LAK run on Cs2BaThS4 (P2/m), As substituting for S (next to 1 Th), 25% As finished: calculated gap between filled and empty levels = 0.373 eV
optB86b-vdW run on TiTa4NbC6 (Pmm2) finished: density of states within about 0.4 eV of the Fermi level = 0.328 states/eV per atom
GGA-PBEsol run on Heusler FeCo2Ga, Na on the Fe site (Na_Fe), on 1 of 8 sublattice sites finished: substitution energy = 2.6 eV
GAM run on Cu3Ag3Sn2 (Pmm2) finished: density of states within about 0.4 eV of the Fermi level = 0.254 states/eV per atom
r²SCAN run on ordered Hf0.5Ti0.5Se1.25Te0.75 (Pm) (remark: doubtful: it includes the strain energy of another functional's geometry) finished: formation energy = -1.2 eV/atom
DD-RSH-CAM run on MnBi2S4 (I4_1/amd), Fe on the Mn site (Fe_Mn), on 1 of 4 sublattice sites finished: calculated gap between filled and empty levels = 1.362 eV, net spin moment of the cell = 1 μB, largest spin moment on one atom = 4.460 μB
DFT-LDA run on CaMgAl (P-62m), In substituting for Al (next to 6 Ca and 3 Mg), 1 in 9 (remark: doubtful: it includes the strain energy of another functional's geometry) finished: substitution energy = -0.7 eV
MS-PBEl run on CuAl2Se4 (P-42m), neutral Al vacancy, 28-atom cell, from the pure elements (remark: doubtful: it includes the strain energy of another functional's geometry) finished: formation energy = 3.1 eV
r²SCAN+SOC run on NbV2W9 (Immm) (remark: doubtful: the average over energy may be far from the value at the Fermi level itself, and can even change the other way) finished: density of states within about 0.4 eV of the Fermi level = 0.418 states/eV per atom
r²SCAN+D3(BJ)-ATM run on CuAgIrBr6 (R3) finished: magnetic moment = 0.1 μB/atom
GGA-PBEsol run on TiNb4Ge3 (I4/mcm), (101) surface, 6.7 Å film finished: density of states within about 0.2 eV of the Fermi level = 0.838 states/eV per atom
OFR2 run on ordered W0.75Mo0.25N (Pmn2_1) finished: calculated band gap = 0.0 eV
r²SCAN run on IrCoGa2 (P4/mmm) finished: density of states within about 0.2 eV of the Fermi level = 0.285 states/eV per atom, mean Fermi velocity = 6.061 10⁵ m/s, spin polarisation near the Fermi level = 23.24 %, largest spin moment on one atom = 0.823 μB
DFT-LDA run on InAlTe3 (P2_1/c) (remark: doubtful: it includes the strain energy of another functional's geometry) finished: formation energy = -0.3 eV/atom
GGA-PBEsol run on LaPd4In2, (101) thin film, roughly 9 angstroms thick, using the ordered phase's crystallographic axes, outermost indium atoms replaced by tin finished: density of states within about 0.2 eV of the Fermi level = 0.458 states/eV per atom
r²SCAN run on Pd3NiGa4 (R3), Zn substituting for Ga (next to 6 Ga, 1 Ni and 6 Pd), 12.5% Zn finished: lattice constant a = 6.860 Å, lattice constant c = 8.319 Å, mean distance from the doped site to its 13 nearest neighbours = 2.766 Å, change in volume per atom = -0.284 %